Formula	Symmetry	Theory	N(EF) including spin-orbit coupling [per eV per atom]
Ba6Ag5Au	Cmmm	r2SCAN meta-GGA	0.90
NaCuPaSe4	P21/m	r2SCAN meta-GGA	0.15
Hf4In2CP	P-3m1	r2SCAN meta-GGA	0.37
Tl2NpBr8	C2/m	r2SCAN+rVV10	0.32